## beta-oxygen (O), -2% biaxial strain in the (0001) plane
HSEsol results
remark: doubtful
hole effective mass m$_{h}$* harmonically averaged over directions: 4.580 m0

## cubic RbCdF3 [Pm-3m]
DFT-PBEsol results
median optical excitation energy: 13.02 eV

## Ag$_{3}$BiSe$_{4}$ [I$\bar{4}$2m, #121], -2.4% biaxial strain in the (001) plane
DFT-r2SCAN results
DOS within ~0.2 eV of E$_{F}$: 0.520 states/eV per atom
total energy per atom referenced to zero strain: 2.967 meV per atom
average in-plane normal stress (+ tensile, − compressive): -0.670 GPa

## MnFeZn$_{4}$ [Immm, #71], +1.12% shear strain between [100] and [001]
DFT-r2SCAN results
magnetic moment per atom: 1.0 μ_B/atom

## Cr2RhCu [P4/mmm]
EV93 results
calculated band-gap energy: 0.0 eV

## MgPb$_{3}$Sn$_{2}$S$_{6}$ [P3m1, #156]
DFT-PBEsol results
ΔE$_{f}$: -0.6 eV/atom

## Mo$_{2}$IrAg$_{2}$Pt$_{3}$ [Pmm2, #25], on the lattice of Mo2IrCo2Pt3
DFT-HSE06 results
calculated band-gap energy: 0.0 eV

## CO$_{2}$ (carbon dioxide) [P4$_{2}$/mnm, #136]
r²SCAN+rVV10 results
effective mass of electrons: 0.70 m0